## N diffusion along the Σ13 (31-40)[0001] symmetric tilt grain boundary in hcp Ru
RPBE results
remark: the same calculation in r2SCAN missed its lab check
interstitial N migration energy along [0001]: 0.51 eV
interstitial N migration energy along [5-720]: 1.57 eV

## low-density amorphous InGaZnO4 (4.75 g/cm³), O atom (bonded to 2 In and 1 Zn; to 2 In and 2 Zn without the defect; 2.72 Å from the defect) at an O vacancy holding one H (charge -1; as H on metal; the missing O was bonded to 3 In; nearest metals In at 1.7 Å, In at 1.7 Å, In at 2.2 Å, Zn at 3.1 Å and Zn at 3.3 Å)
LAK on r2SCAN geometries results
remark: such values missed their lab check; a learned potential made the glass; it may ionize in a larger cell; metals trap two of the electrons, and in HSE06 such forms are almost never as stable as charge +1
¹⁷O C_Q: 3.21 MHz

## the gas-phase dissociative ionization e⁻ + Zr(vinyl)(NMe2)3 → Zr(vinyl)(NMe2)2 + NMe2⁺ (rearranged) + 2 e⁻
PBE0-D3(BJ)//ωB97X-D3(BJ) results
remark: not checked against measurements
0 K thermochemical limit for the reaction: 9.52 eV

## the reaction MoI* → Mo* + I* on Si-terminated Mo5Si3(110)
r2SCAN+rVV10//rev-vdW-DF2 results
remark: this method puts whole depositions too far uphill
ΔE of reaction with adsorbates at infinite separation: 0.68 eV

## ruthenium monosilicide (RuSi) (Pm-3m), vacancy-mediated Cd diffusion, on Si's site, paired with a vacancy of Si
optB86b-vdW on r2SCAN geometries results
remark: not checked against measurements; activation energies built on it missed their lab check
migration barrier in all three dimensions: 2.00 eV
maximum saddle-point energy of the dopant-moving jumps, with the lowest dopant–vacancy pair as zero: 2.00 eV

## h-BN (P63/mmc), O on N's site next to O on N's site, at the measured lattice, charge -1, spin 1/2, about C1 symmetry, nucleus: O with 2 B at 1.37 Å, part of the defect, 2.56 Å from the atom with the most spin
HSE results
remark: the sign means little, as η is near 1
electric quadrupole interaction constant eQV_zz/h of O-17: -5.45 MHz
EFG asymmetry (Vxx − Vyy)/Vzz: 0.93

## Aurivillius-phase strontium bismuth tantalate (Cmc2_1), Li interstitial
HSE results
remark: a lower state may be missing; this method missed its lab check
highest stable charge state: 1 e
minimum stable charge state: 0.00 e

## the reaction Rh(acac)(cod)* → Rh(acac)* + cod* on Rh(111) precovered with 0.6 acac per nm², 1.57 nm² cell, acac: acetylacetonate, cod: 1,5-cyclooctadiene
rev-vdW-DF2 results
remark: DFT didn't follow the whole path
stretched Rh-C bond length in the TS geometry (bond breaking): 3.22 Å
absolute value of the transition-state imaginary frequency, frozen slab: 32 cm⁻¹
net atomic Bader charges summed over the adsorbate in the transition state: -0.07 e
ZPVE correction to the forward barrier height: -0.09 eV

## zinc-blende gallium phosphide, Ti-for-Ga substitution, charge 0, spin 1/2, about D2 symmetry, nucleus: P with 3 Ga at 2.35 to 2.37 Å and 1 Ti at 2.42 Å, 2.42 Å from the atom with the most spin, mean of 4 alike
HSE results
integrated spin magnetization in the atom's Voronoi volume: -0.004 electrons
Ns↑ − Ns↓ in the atom's PAW sphere: -0.003 electrons
p-orbital spin population in the atom's PAW sphere: -0.017 electrons
integrated d spin density inside the atomic PAW sphere: 0.005 electrons

## amorphous ZrF4, ligand transfer F* + Si(CH3)4 → CH3* + SiF(CH3)3, which hands CH3 to a top Zr atom (originally bonded to 6 F), 1.39 nm² cell
r2SCAN+rVV10 results
remark: one site of one small amorphous model
new carbon–zirconium bond length in the product: 2.18 Å

## amorphous phase of In-Ga-Zn-O with 2:3:1 cation stoichiometry, In atom (bonded to 6 O; 3.62 Å from the defect) at interstitial H (charge -1; as H on metal; nearest metals Ga at 1.7 Å, Zn at 1.7 Å, Ga at 2.5 Å, In at 3.5 Å and In at 3.6 Å)
HSE06 on r2SCAN geometries results
remark: such values missed their lab check, which had only other elements; a learned potential made the glass; usually not the lowest form at this charge; includes a lasting rearrangement of the glass; the sign means little, as η is near 1
¹¹⁵In NQCC (C_Q): -196 MHz

## gaseous HNO3, name: nitric acid
binary-encounter-Bethe (BEB) theory on G0W0 levels//ωB97X-D3(BJ) results
remark: not checked against measurements
⟨σ_ion v⟩ for Maxwellian electrons at kT_e = 2 eV: 4e-17 m³/s
⟨σ_ion v⟩ for Maxwellian electrons at kT_e = 3 eV: 4.9e-16 m³/s
⟨σ_ion v⟩ for Maxwellian electrons at kT_e = 5 eV: 4.5e-15 m³/s
⟨σ_ion v⟩ for Maxwellian electrons at kT_e = 10 eV: 3e-14 m³/s